DFT results

Zn4SeS3 in P-43m, Te on S's site, an ordered alloy by DFT-HSE06 (remark: not converged with the cell's size; a charge may not be stable; the host's gap may be too narrow) => (1+/0) defect level above the top of the valence band 0.02 eV, (1+/0) defect level below the bottom of the conduction band 3.01 eV